DFT results

| crystal | symmetry | system | method | remark | result |
|---|---|---|---|---|---|
| ZrMoN2 | Pnma | (110) surface | r2SCAN | - | surface energy 2.15 J m⁻² |
| Sc13Ni4Ga3 intermetallic | P42/nmc | - | r2SCAN | - | lowest Drude plasma frequency in any crystal direction 0.64 eV; max. eigenvalue of the ωp tensor 0.97 eV; vF 1.05 10⁵ m/s; electron mean free path–resistivity product λρ_0 74.8 10⁻¹⁶ Ω m²; ρλ along the best axis 61.3 10⁻¹⁶ Ω m²; ρλ along the worst axis 134.3 10⁻¹⁶ Ω m² |
| Ag6PbSnGe6Si2P12 | Cm | - | r2SCAN | - | B0 73 GPa |
| KAcS2 (potassium actinium sulfide) | Fd-3m | (100) surface | r2SCAN+rVV10 | - | ionization energy 4.78 eV |
| Hf2Mo3Si (hafnium molybdenum silicide) | P63/mmc | (11-20) surface | r2SCAN | - | WF 3.72 eV |
| GeSiTe3 | R-3 | - | r2SCAN+D4 | - | B0 28 GPa |
| Pd2PtS3 (palladium platinum sulfide) | P42/mmc | - | r2SCAN | - | volume per atom 18.8 Å^3/atom |
| Ta5Pd3Se | P4/nmm | - | r2SCAN, with independent particles | - | film extinction coefficient at 248 nm 2.55; n_film(248 nm) 2.40 |
| NiPtO2 | R-3m | - | r2SCAN | - | formation enthalpy -0.92 eV atom⁻¹ |
| ZnGa2P2S | Cmc21 | - | r2SCAN | - | formation enthalpy -0.63 eV atom⁻¹ |
| Li5SrMgBi2Sb | R3m | - | derived from AMSET without the carriers' screening of phonons (r2SCAN's bands fitted to HSE06's, with spin-orbit coupling), and from the phonons' Boltzmann equation (r2SCAN+rVV10) | - | peak n-type ZT at 600 K with the lattice thermal conductivity scaled from 300 K 0.99 |
| PtPaSe (platinum protactinium selenide) | P4/nmm | - | r2SCAN+rVV10 | the magnetic order is undecided | largest atomic magnetic moment 0.54 Bohr magnetons; net magnetization 0.14 T; absolute spin polarisation at the Fermi level 47 %; lowest energy among non-FM spin configurations, referenced to FM 2 meV per magnetic atom |
| Ag6Mg7Al4Se16 | I-43m | - | r2SCAN+rVV10 | - | net spin moment 0.00 Bohr magnetons per atom |
| Li2BeSiO4 | I-4 | - | HSE06 | - | calculated smallest direct gap 8.49 eV |
| Hg3W8Se16 (mercury tungsten selenide) | P-3m1 | - | HSE06 with spin-orbit coupling | - | difference between the direct and fundamental band gaps (HSE06+SOC) 0.00 eV; HSE06 energy gap without minus with spin-orbit interaction 0.12 eV |
| SmAgBi2 intermetallic | P4/nmm | - | r2SCAN | - | B0 63 GPa |
| NaBiTeSe | R3m | temperature: 900, bands: hse06, carriers: holes, doping: 19 | derived from AMSET without the carriers' screening of phonons (r2SCAN's bands fitted to HSE06's, with spin-orbit coupling), and from the phonons' Boltzmann equation (r2SCAN+rVV10) | - | figure of merit zT at 900 K and optimal hole doping, with κl scaled from its 300 K value 1.66 |
| Li3Nb7Pd2 intermetallic | P4/mmm | - | anisotropic Eliashberg theory in PBEsol | - | critical temperature within the anisotropic Migdal–Eliashberg formalism 3.8 K |
| ZrV2O7 (zirconium vanadium oxide) | Pa-3 | - | a fit to the RPA's screening (on r2SCAN's bands) | - | screening wave vector 1.17 Å⁻¹ |
| MnZn3 intermetallic | P63/mmc | j: 0.4, double counting: fixed, bands: r2scan, kelvin: 600 | r2SCAN+DMFT at 600 K with J = 0.4 eV and a fixed double counting, paramagnetic, with an assumed rate for phonons | - | ρ (paramagnetic, DMFT, T = 600 K) 183 uOhm cm |
| MgRu2O6 (magnesium ruthenium oxide) | P42/mnm | - | HSE06 | - | calculated smallest direct gap 1.45 eV |
| Ag2ZnSiTe4 | I-42m | temperature: 600, bands: hse06, carriers: electrons, doping: 19 | strained cells' stresses (r2SCAN) | - | input longitudinal modulus for the AMSET calculation 69 GPa |
| ordered ScIn1.5Al1.5S6 | P312 | - | r2SCAN | - | B0 16 GPa |
| Ba7O6 (barium oxide) | P-3m1 | - | r2SCAN+rVV10 | - | volume per atom 23.5 Å^3/atom |
| RaPbSi (radium lead silicide) | Pmn21 | - | r2SCAN | - | volume per atom 36.9 Å^3/atom |
| Y4CoSc3W4O24 | P1 | (110) surface | r2SCAN+rVV10 | - | surface energy 1.44 J m⁻² |
| NF3(031) | Pnma | - | r2SCAN+rVV10 | - | surface energy 0.10 J m⁻² |
| GeBrF | Pna21 | - | r2SCAN, of the electrons alone, at long wavelengths | - | double refraction 0.100; refractive index 1.893 |
| K3BSe3(11-22) | P63/m | - | r2SCAN | - | surface energy 0.23 J m⁻² |
| Mg3Ti4N7 | R3 | (12-32) surface | r2SCAN | - | surface energy 1.24 J m⁻² |
| Ga4SnSb2Te | I-42m | - | strained cells' levels (r2SCAN, without spin-orbit coupling) | - | deformation potential Ξ of the conduction band 8.1 eV |
| Nb3Tc4Ga2 intermetallic | I4/mmm | - | r2SCAN | - | formation enthalpy -0.37 eV atom⁻¹ |